1. Cs2NaFe3O6 [C2]: r2SCAN largest atomic moment 3.48 μB, magnetisation 0.00 T, lead of parallel spins over the best other order -465 meV per magnetic atom